Relaxed structures from a DFT study of interstitial V at the 30° Shockley partial in Si (Fd-3m)

They can include metastable forms and reference structures, such as a clean host or a free molecule. Learned potentials proposed many of the starting structures, and made any amorphous part.

The defect in the dipole's cell (Si576V, net moment 5 μB), relaxed in r2SCAN:
577
Lattice="20.5541 -18.8822 0.9265 19.5229 18.8822 -0.7957 0 0 15.3992" pbc="T T T"
Si 12.002 9.008 -0.302
Si 27.567 9.825 -0.264
Si 16.5 5.889 -0.151
Si 25.383 6.671 -0.176
Si 25.362 9.02 -0.184
Si 14.232 9.816 -0.204
Si 14.248 12.191 -0.179
Si 16.551 3.532 -0.086
Si 23.227 3.53 -0.075
Si 23.173 5.883 -0.126
Si 18.725 6.668 -0.123
Si 18.707 9.025 -0.137
Si 20.93 9.807 -0.133
Si 20.939 12.164 -0.102
Si 23.159 12.949 -0.129
Si 16.498 12.955 -0.114
Si 23.196 15.305 -0.061
Si 21.019 2.741 -0.049
Si 16.577 15.312 -0.023
Si 18.815 16.11 -0.007
Si 12.38 -0.412 0.14
Si 18.915 -0.398 0.079
Si 14.552 0.387 0.066
Si 21.119 0.387 0.057
Si 25.762 -2.746 0.235
Si 12.422 -2.779 0.265
Si 10.288 -6.035 0.436
Si 10.284 -3.727 0.437
Si 30.328 -5.85 0.51
Si 30.331 -3.397 0.536
Si 8.048 -6.726 0.557
Si 5.879 -2.773 0.674
Si 32.622 -2.692 0.869
Si 5.952 -0.392 0.851
Si 3.788 0.41 0.944
Si 39.556 -0.405 1.073
Si 37.366 0.402 1.129
Si 4.064 2.765 1.165
Si 6.333 3.53 1.244
Si 32.83 -0.355 1.303
Si 6.377 5.895 1.318
Si 33.117 3.612 1.441
Si 33.134 5.95 1.484
Si 8.626 6.647 1.517
Si 28.701 6.719 1.609
Si 28.688 9.056 1.632
Si 10.878 9.837 1.581
Si 9.186 -0.625 1.718
Si 10.951 2.692 1.681
Si 30.907 2.881 1.655
Si 13.139 5.871 1.685
Si 26.506 5.896 1.735
Si 15.357 9.033 1.736
Si 24.351 2.745 1.848
Si 13.176 3.51 1.764
Si 26.55 3.542 1.782
Si 19.842 5.881 1.81
Si 15.367 6.67 1.758
Si 22.06 6.665 1.8
Si 22.038 9.017 1.789
Si 17.59 9.81 1.785
Si 24.254 9.8 1.751
Si 24.254 12.149 1.777
Si 17.605 12.17 1.815
Si 19.836 12.954 1.832
Si 28.829 -0.36 1.94
Si 24.48 0.391 1.932
Si 17.68 2.744 1.861
Si 19.897 3.527 1.865
Si 19.895 15.311 1.91
Si 22.118 16.107 1.889
Si 15.597 -0.401 2.04
Si 22.274 -0.4 1.972
Si 11.247 0.366 2.037
Si 17.802 0.392 2.001
Si 17.967 -16.111 2.101
Si 20.192 -15.317 2.082
Si 20.178 -3.535 2.108
Si 15.724 -2.755 2.126
Si 22.396 -2.753 2.11
Si 20.241 -12.96 2.152
Si 15.823 -12.155 2.207
Si 22.47 -12.177 2.168
Si 15.822 -9.807 2.231
Si 22.487 -9.818 2.195
Si 18.038 -9.025 2.192
Si 24.719 -9.039 2.241
Si 18.016 -6.673 2.178
Si 24.71 -6.677 2.217
Si 13.57 -5.906 2.243
Si 20.233 -5.889 2.166
Si 13.526 -3.553 2.191
Si 26.884 -3.53 2.209
Si 26.942 -5.892 2.294
Si 9.171 -2.884 2.329
Si 29.093 -2.682 2.34
Si 30.893 0.623 2.271
Si 29.202 -9.852 2.4
Si 11.387 -9.065 2.35
Si 11.375 -6.727 2.372
Si 31.464 -6.661 2.459
Si 6.943 -5.956 2.502
Si 6.963 -3.618 2.548
Si 33.706 -5.898 2.67
Si 7.257 0.366 2.699
Si 33.765 -3.535 2.756
Si 36.028 -2.769 2.831
Si 2.719 -0.406 2.863
Si 0.529 0.401 2.918
Si 36.294 -0.413 3.047
Si 34.133 0.396 3.146
Si 7.478 2.706 3.151
Si 34.203 2.774 3.318
Si 32.028 6.719 3.428
Si 9.748 3.433 3.536
Si 29.792 3.722 3.546
Si 9.754 5.824 3.477
Si 29.787 6.03 3.546
Si 11.995 9.027 3.534
Si 11.989 6.646 3.579
Si 27.582 9.811 3.586
Si 14.32 2.732 3.729
Si 27.652 2.777 3.714
Si 16.495 5.885 3.699
Si 23.182 5.883 3.721
Si 18.721 6.666 3.727
Si 25.393 6.676 3.668
Si 18.707 9.023 3.712
Si 25.368 9.025 3.664
Si 14.232 9.815 3.651
Si 20.931 9.808 3.717
Si 14.256 12.184 3.68
Si 20.945 12.165 3.745
Si 16.498 12.956 3.745
Si 23.168 12.951 3.719
Si 27.693 0.411 3.839
Si 21.027 2.743 3.798
Si 16.544 3.526 3.766
Si 23.234 3.53 3.771
Si 16.556 15.315 3.83
Si 23.22 15.309 3.784
Si 18.795 16.108 3.849
Si 18.956 -0.395 3.916
Si 25.523 -0.395 3.907
Si 14.44 0.383 3.948
Si 21.16 0.39 3.894
Si 21.277 -16.113 4
Si 23.519 -15.32 4.023
Si 16.847 -3.54 4.049
Si 19.053 -2.749 4.021
Si 12.227 -0.43 4.047
Si 16.887 -15.309 4.05
Si 16.919 -12.954 4.114
Si 23.576 -12.961 4.096
Si 19.139 -12.169 4.086
Si 19.146 -9.813 4.114
Si 21.37 -9.032 4.117
Si 21.35 -6.675 4.1
Si 16.902 -5.892 4.104
Si 23.576 -5.897 4.126
Si 23.519 -3.541 4.06
Si 12.416 -2.776 4.123
Si 25.736 -2.744 4.099
Si 25.818 -12.187 4.16
Si 12.508 -9.832 4.246
Si 25.844 -9.819 4.18
Si 14.713 -9.028 4.165
Si 14.692 -6.679 4.156
Si 28.093 -6.659 4.247
Si 28.084 -9.039 4.296
Si 10.245 -5.915 4.294
Si 30.331 -5.841 4.341
Si 10.226 -3.554 4.301
Si 30.349 -3.452 4.291
Si 8.046 -6.725 4.409
Si 5.922 -2.792 4.516
Si 6.133 -0.429 4.638
Si 32.633 -2.727 4.666
Si 3.926 0.392 4.748
Si 30.934 0.617 4.723
Si 32.986 -0.397 5.036
Si 39.495 -0.406 4.963
Si 37.303 0.399 5.03
Si 4.084 2.756 5.004
Si 6.347 3.52 5.077
Si 6.386 5.888 5.159
Si 33.133 3.618 5.262
Si 33.139 5.954 5.329
Si 30.932 2.869 5.376
Si 8.631 6.646 5.362
Si 10.875 9.842 5.428
Si 10.923 2.679 5.545
Si 13.128 5.866 5.534
Si 28.696 6.725 5.509
Si 28.687 9.061 5.507
Si 13.159 3.499 5.615
Si 26.538 3.556 5.635
Si 26.498 5.906 5.593
Si 15.361 6.661 5.609
Si 22.062 6.664 5.646
Si 15.356 9.024 5.586
Si 22.037 9.017 5.637
Si 17.59 9.805 5.635
Si 24.253 9.797 5.601
Si 24.249 12.145 5.632
Si 28.984 -0.353 5.689
Si 17.685 2.746 5.707
Si 24.342 2.749 5.706
Si 19.901 3.528 5.712
Si 19.845 5.882 5.657
Si 17.612 12.164 5.664
Si 19.842 12.952 5.68
Si 22.127 16.108 5.728
Si 15.633 -0.403 5.845
Si 17.828 0.393 5.822
Si 24.44 0.395 5.827
Si 19.901 15.31 5.75
Si 20.184 -15.317 5.939
Si 22.244 -0.4 5.851
Si 17.956 -16.114 5.961
Si 20.236 -12.959 6.005
Si 22.466 -12.172 6.021
Si 22.487 -9.813 6.046
Si 18.038 -9.025 6.044
Si 18.012 -6.673 6.032
Si 20.229 -5.89 6.018
Si 13.534 -3.557 6.04
Si 20.167 -3.536 5.959
Si 15.732 -2.756 5.968
Si 22.38 -2.753 5.962
Si 11.09 0.348 5.987
Si 15.826 -12.153 6.053
Si 15.823 -9.805 6.081
Si 24.721 -9.033 6.093
Si 24.714 -6.669 6.066
Si 13.576 -5.909 6.085
Si 26.948 -5.878 6.14
Si 26.913 -3.51 6.053
Si 29.148 -2.686 6.128
Si 29.202 -9.852 6.248
Si 11.388 -9.066 6.176
Si 11.379 -6.73 6.173
Si 31.444 -6.656 6.312
Si 9.145 -2.874 6.307
Si 6.936 -5.959 6.356
Si 6.945 -3.622 6.428
Si 33.689 -5.896 6.522
Si 33.728 -3.527 6.611
Si 35.994 -2.764 6.685
Si 2.78 -0.405 6.66
Si 0.588 0.399 6.727
Si 7.092 0.394 6.653
Si 36.153 -0.399 6.94
Si 9.142 -0.621 6.962
Si 7.449 2.724 7.022
Si 33.946 0.422 7.051
Si 34.158 2.784 7.172
Si 9.746 5.829 7.33
Si 32.03 6.719 7.276
Si 9.733 3.441 7.392
Si 29.85 3.548 7.381
Si 29.831 5.908 7.388
Si 11.985 6.648 7.427
Si 11.993 9.028 7.38
Si 27.567 9.826 7.437
Si 16.5 5.889 7.549
Si 25.382 6.673 7.525
Si 25.362 9.021 7.517
Si 14.232 9.811 7.498
Si 14.257 12.179 7.52
Si 27.84 0.432 7.62
Si 14.333 2.733 7.572
Si 27.656 2.776 7.55
Si 16.551 3.532 7.613
Si 23.226 3.532 7.625
Si 23.172 5.884 7.574
Si 18.726 6.667 7.576
Si 18.707 9.024 7.563
Si 20.931 9.806 7.567
Si 20.939 12.163 7.599
Si 23.159 12.949 7.571
Si 16.5 12.954 7.587
Si 23.196 15.305 7.638
Si 25.63 -0.392 7.723
Si 21.019 2.741 7.651
Si 16.562 15.313 7.663
Si 18.804 16.107 7.687
Si 21.291 -16.114 7.843
Si 12.38 -0.412 7.839
Si 18.914 -0.397 7.779
Si 14.553 0.386 7.765
Si 21.118 0.388 7.757
Si 16.861 -15.316 7.904
Si 23.531 -15.323 7.863
Si 23.582 -12.963 7.939
Si 19.131 -12.173 7.938
Si 21.352 -6.675 7.949
Si 16.84 -3.538 7.903
Si 23.517 -3.535 7.9
Si 19.047 -2.75 7.876
Si 25.737 -2.743 7.93
Si 16.908 -12.959 7.966
Si 25.824 -12.193 8.004
Si 19.145 -9.816 7.964
Si 25.845 -9.823 8.027
Si 14.707 -9.032 8.016
Si 21.369 -9.032 7.967
Si 14.682 -6.683 8.009
Si 16.893 -5.892 7.956
Si 23.577 -5.893 7.974
Si 12.423 -2.779 7.965
Si 12.493 -9.818 8.097
Si 28.083 -9.04 8.144
Si 28.086 -6.658 8.096
Si 10.288 -6.035 8.136
Si 10.285 -3.727 8.137
Si 30.327 -3.443 8.129
Si 30.32 -5.834 8.198
Si 8.048 -6.725 8.257
Si 5.88 -2.773 8.373
Si 32.594 -2.715 8.537
Si 5.953 -0.392 8.55
Si 3.789 0.409 8.644
Si 39.552 -0.407 8.771
Si 37.361 0.398 8.824
Si 4.064 2.764 8.864
Si 6.333 3.53 8.943
Si 32.821 -0.376 8.989
Si 6.377 5.894 9.018
Si 33.114 3.609 9.138
Si 33.133 5.947 9.183
Si 8.626 6.647 9.216
Si 28.7 6.719 9.31
Si 28.688 9.057 9.333
Si 10.875 9.84 9.275
Si 9.187 -0.625 9.418
Si 10.95 2.692 9.379
Si 30.905 2.874 9.353
Si 13.139 5.873 9.375
Si 26.505 5.898 9.437
Si 15.355 9.033 9.438
Si 24.35 2.746 9.549
Si 13.175 3.511 9.459
Si 26.549 3.545 9.486
Si 19.843 5.881 9.51
Si 15.367 6.669 9.458
Si 22.06 6.665 9.5
Si 22.038 9.017 9.489
Si 17.589 9.809 9.485
Si 24.253 9.8 9.452
Si 24.254 12.149 9.478
Si 17.604 12.169 9.516
Si 19.834 12.953 9.532
Si 28.82 -0.354 9.626
Si 24.478 0.392 9.634
Si 17.68 2.744 9.561
Si 19.897 3.527 9.566
Si 19.889 15.31 9.605
Si 22.114 16.106 9.586
Si 15.597 -0.401 9.74
Si 22.273 -0.4 9.673
Si 11.247 0.366 9.736
Si 17.802 0.391 9.701
Si 17.964 -16.115 9.799
Si 20.19 -15.319 9.781
Si 20.177 -3.535 9.809
Si 15.725 -2.755 9.827
Si 22.393 -2.752 9.812
Si 20.239 -12.962 9.852
Si 15.821 -12.157 9.906
Si 22.469 -12.179 9.867
Si 15.822 -9.808 9.93
Si 22.485 -9.819 9.895
Si 18.038 -9.026 9.892
Si 24.717 -9.041 9.94
Si 18.015 -6.673 9.878
Si 24.703 -6.679 9.915
Si 13.57 -5.906 9.943
Si 20.232 -5.889 9.867
Si 13.527 -3.553 9.892
Si 26.863 -3.531 9.894
Si 29.065 -2.687 9.933
Si 26.932 -5.892 9.99
Si 9.171 -2.885 10.029
Si 30.891 0.613 9.962
Si 29.2 -9.853 10.098
Si 11.387 -9.064 10.05
Si 11.375 -6.726 10.072
Si 31.452 -6.658 10.156
Si 6.942 -5.956 10.202
Si 6.962 -3.618 10.248
Si 33.697 -5.903 10.362
Si 33.752 -3.541 10.435
Si 7.257 0.364 10.399
Si 36.019 -2.771 10.522
Si 2.717 -0.407 10.562
Si 0.526 0.399 10.615
Si 36.291 -0.417 10.744
Si 34.126 0.382 10.838
Si 7.477 2.705 10.851
Si 34.199 2.764 11.013
Si 32.028 6.717 11.127
Si 9.748 3.43 11.235
Si 29.794 3.718 11.245
Si 9.752 5.821 11.174
Si 29.788 6.026 11.245
Si 12 9.013 11.216
Si 11.991 6.635 11.273
Si 27.582 9.811 11.286
Si 14.319 2.734 11.427
Si 27.655 2.77 11.413
Si 16.494 5.885 11.399
Si 23.182 5.883 11.422
Si 18.72 6.666 11.427
Si 25.393 6.675 11.371
Si 18.705 9.024 11.412
Si 25.368 9.025 11.365
Si 14.229 9.819 11.353
Si 20.93 9.808 11.417
Si 14.241 12.191 11.377
Si 20.944 12.165 11.445
Si 16.491 12.953 11.446
Si 23.167 12.951 11.418
Si 27.698 0.403 11.537
Si 21.027 2.742 11.499
Si 16.544 3.526 11.465
Si 23.235 3.529 11.473
Si 16.556 15.311 11.516
Si 23.216 15.309 11.482
Si 18.793 16.107 11.545
Si 18.956 -0.395 11.617
Si 25.526 -0.397 11.607
Si 14.44 0.384 11.647
Si 21.161 0.389 11.595
Si 21.275 -16.115 11.698
Si 16.883 -15.314 11.748
Si 23.517 -15.322 11.722
Si 19.055 -2.749 11.724
Si 12.227 -0.43 11.746
Si 16.917 -12.957 11.813
Si 23.575 -12.963 11.795
Si 19.137 -12.172 11.786
Si 19.145 -9.815 11.814
Si 21.369 -9.033 11.816
Si 21.35 -6.676 11.8
Si 16.903 -5.892 11.804
Si 23.575 -5.897 11.827
Si 16.848 -3.54 11.751
Si 23.523 -3.541 11.76
Si 30.308 -3.404 11.838
Si 12.416 -2.775 11.823
Si 25.742 -2.745 11.797
Si 25.817 -12.189 11.859
Si 12.509 -9.834 11.946
Si 25.842 -9.821 11.879
Si 14.713 -9.028 11.865
Si 14.693 -6.68 11.856
Si 28.083 -6.659 11.944
Si 28.082 -9.041 11.993
Si 10.245 -5.915 11.994
Si 30.312 -5.849 12.021
Si 10.225 -3.554 12.001
Si 8.046 -6.725 12.109
Si 5.919 -2.792 12.215
Si 32.64 -2.701 12.331
Si 6.132 -0.43 12.337
Si 3.924 0.39 12.447
Si 30.941 0.614 12.415
Si 32.992 -0.393 12.746
Si 39.494 -0.406 12.661
Si 37.302 0.399 12.726
Si 4.081 2.753 12.703
Si 6.344 3.514 12.777
Si 6.38 5.881 12.859
Si 33.135 3.614 12.96
Si 33.141 5.951 13.028
Si 30.935 2.865 13.076
Si 8.625 6.63 13.062
Si 10.873 9.753 13.132
Si 10.922 2.679 13.244
Si 13.128 5.864 13.233
Si 28.697 6.722 13.208
Si 28.688 9.059 13.206
Si 13.159 3.497 13.315
Si 26.542 3.548 13.336
Si 26.5 5.9 13.294
Si 15.36 6.661 13.309
Si 22.062 6.664 13.346
Si 15.355 9.025 13.286
Si 22.037 9.017 13.337
Si 17.589 9.806 13.334
Si 24.252 9.797 13.301
Si 24.249 12.146 13.331
Si 29.002 -0.37 13.38
Si 17.685 2.746 13.407
Si 24.345 2.746 13.407
Si 19.9 3.528 13.412
Si 19.845 5.882 13.357
Si 17.61 12.165 13.363
Si 19.841 12.952 13.379
Si 19.899 15.31 13.449
Si 22.126 16.108 13.427
Si 15.633 -0.402 13.545
Si 17.828 0.393 13.522
Si 24.444 0.392 13.528
Si 20.183 -15.317 13.638
Si 22.248 -0.401 13.552
Si 17.955 -16.113 13.659
Si 20.236 -12.959 13.705
Si 22.466 -12.173 13.72
Si 22.487 -9.813 13.745
Si 18.039 -9.025 13.743
Si 18.014 -6.672 13.732
Si 20.23 -5.89 13.719
Si 13.534 -3.556 13.74
Si 20.174 -3.536 13.661
Si 26.93 -3.515 13.747
Si 15.731 -2.755 13.668
Si 22.389 -2.754 13.665
Si 11.089 0.347 13.687
Si 15.827 -12.153 13.752
Si 15.823 -9.805 13.78
Si 24.722 -9.033 13.792
Si 24.715 -6.67 13.766
Si 13.576 -5.909 13.785
Si 26.949 -5.879 13.84
Si 29.166 -2.699 13.808
Si 29.182 -9.872 13.946
Si 11.388 -9.067 13.875
Si 11.379 -6.731 13.873
V 31.375 -4.325 13.909
Si 31.437 -6.794 14.006
Si 9.144 -2.874 14.007
Si 6.936 -5.959 14.056
Si 6.943 -3.622 14.127
Si 33.674 -5.895 14.22
Si 33.789 -3.481 14.341
Si 36.037 -2.758 14.389
Si 2.779 -0.405 14.36
Si 0.587 0.4 14.425
Si 7.09 0.393 14.352
Si 36.158 -0.391 14.642
Si 9.142 -0.622 14.662
Si 7.447 2.722 14.722
Si 33.95 0.429 14.758
Si 34.163 2.789 14.874
Si 9.744 5.824 15.032
Si 32.03 6.717 14.974
Si 9.732 3.437 15.093
Si 29.852 3.545 15.08
Si 29.831 5.906 15.088
Si 11.987 6.633 15.134
Si 27.854 0.412 15.319
Si 14.332 2.734 15.273
Si 27.663 2.761 15.25
Si 25.639 -0.396 15.424
Si 21.29 -16.114 15.542
Si 16.865 -15.313 15.604
Si 23.53 -15.323 15.563
Si 23.581 -12.963 15.639
Si 19.133 -12.172 15.638
Si 21.355 -6.673 15.649
Si 16.84 -3.538 15.602
Si 23.534 -3.535 15.604
Si 19.048 -2.751 15.575
Si 16.91 -12.956 15.665
Si 25.824 -12.193 15.704
Si 19.147 -9.815 15.664
Si 25.846 -9.823 15.727
Si 14.707 -9.033 15.716
Si 21.371 -9.031 15.667
Si 14.682 -6.683 15.708
Si 16.893 -5.891 15.655
Si 23.582 -5.892 15.675
Si 12.494 -9.819 15.796
Si 28.085 -9.04 15.846
Si 28.092 -6.658 15.791
